DFT results

formula & symmetry & case & functional & result \\
\hline
trigonal Ti$_2$TaAlC$_2$ & P3m1, no. 156 & - & r2SCAN & atomic volume 13 Å^3/atom \\
monoclinic MgAgSe$_2$O$_6$ & C2/m, no. 12 & - & r2SCAN-L & D(E) averaged from about 0.2 eV below to about 0.2 eV above E$_F$ 0.265 states/eV per atom \\
tetragonal Rb$_2$PdF$_5$ & P4/mmm, no. 123 & +2.4% (100) biaxial strain, out-of-plane dimension fixed & SevenNet-l3i5 (machine-learned potential) & total energy per atom referenced to zero strain 4.136 meV atom⁻¹; mean biaxial stress (tension positive) 1.240 GPa \\
orthorhombic Nb$_3$CuAu$_2$Zn$_6$ & Cmmm, no. 65 & - & HISS+SOC & atomic volume 15 Å^3/atom \\